Crystal & Space group & System & Functional & Result \\
\hline
La2PdCuGe2 & P-6m2 & (11-20) surface, 8.6 Å film & TASK & density of states within about 0.2 eV of the Fermi energy 0.739 states/eV per atom \\
Ca2BiF(1 0 0) slab & P2_1/c, No. 14 & 8.8 Å film & DFT-PBEsol & surface energy σ 0.49 J/m² \\
CdHg2Se3(0 1 0) slab & Cc, No. 9 & 19.5 Å film & DFT-HSE06 & calculated direct gap Eg,dir 0.900 eV \\
MnFe3Co & Cm, No. 8 & - & DFT-PBEsol & density of states within about 0.2 eV of the Fermi energy 1.238 states/eV per atom; spin polarisation of the electronic states near the Fermi level 19.12 %; isotropic shear modulus μ (Hill approximation) 101.8 GPa; VRH-averaged elastic modulus E 263.5 GPa; highest spin moment of any atom 2.305 μ_B; ν_VRH 0.294 \\
Sr2PdCuAs2(11-20) slab & P-6m2, No. 187 & 8.4 Å film & DFT-r2SCAN & surface energy σ 1.00 J/m² \\
Pd2Cu2Sn & C2/m, No. 12 & - & MACE-MPA-0 (machine-learned potential) & atomic volume 15.2 Å³/atom \\
lead(II) oxide & I4/m, No. 87 & Cu incorporated on the Pb sublattice, 1 in 12 & rVV10 & total spin moment per cell 1 μ_B; highest spin moment of any atom 0.520 μ_B \\
Ti2CoNi2Si4 & P3m1 & neutral Ni-on-Co antisite, 36-atom cell, from the pure elements & DFT-r2SCAN & E_form -0.33 eV \\
HfZr5FeAs2 & Amm2, No. 38 & - & DFT-PBEsol & ΔEf -0.73 eV per atom \\
La3PSe2(0 0 1) slab & Immm, No. 71 & 12.8 Å film & r²SCAN+SOC & density of states within about 0.2 eV of the Fermi energy 0.479 states/eV per atom \\
Pb7STe6 & P-1, No. 2 & - & DFT-r2SCAN & cell parameter a 4.566 Å; cell length b 7.903 Å; c lattice constant 13.68 Å \\
Ti4Ir3 & P-1 & (010) surface, 11.5 Å film & HISS & density of states within about 0.2 eV of the Fermi energy 0.447 states/eV per atom \\